compound	symmetry	case	method	remark	result	expt.
orthorhombic BiAs3Se2Te4	Imm2	same cell size and shape as BiSb3Se2Te4	DFT (PBEsol)	-	average nearest-neighbour interatomic distance 2.915 Å; ⟨d⟩ from the As site to its 6 NNs 3.071 Å	-
Cr	Im-3m	-	r2SCAN meta-GGA	doubtful	average DOS within approximately ±0.2 eV of the Fermi level 0.628 states/eV per atom; average Fermi velocity 5.512 10⁵ m/s	-
Ru	Fm-3m	-	RPBE	-	bulk modulus K 292 GPa	Ru (P63/mmc): bulk modulus = 320.8 GPa (298 K, isothermal)
rhombohedral Mg3InGaO6	R3m	-1.5% uniaxial deformation along [0001]	MACE-MPA-0 (machine-learned potential)	-	strain energy per atom 1.375 meV atom⁻¹; applied uniaxial stress (σ > 0 for tension) -2.371 GPa	-
orthorhombic WRu3O8	Pmmm	ε_biax = +1% in the (001) plane	TPSS	-	average DOS within approximately ±0.4 eV of the Fermi level 0.726 states/eV per atom	-
Sb2S3	-	ultrathin sheet, biaxially strained in plane by -1%	PET-OMat-S (machine-learned potential)	-	strain energy per atom 1.374 meV atom⁻¹; mean in-plane 2D stress (positive = tensile) -0.841 N/m	-
tetragonal BaTiO3	P4mm	-	RPBE+U	-	orientationally averaged electronic relative permittivity εr,∞ 5.262; orientationally averaged refractive index in the long-wavelength limit 2.294; birefringence Δn (ne − no) -0.145	electronic permittivity = 5.8 (from n squared), refractive index = 2.4 (perovskite), size of the birefringence = 0.064 (single crystal, at 600 nm)
Ni6GeSi	P4/mmm	-1.2% biaxial strain in the (001) plane	DFT (PBEsol)	doubtful	average DOS within approximately ±0.2 eV of the Fermi level 0.451 states/eV per atom	-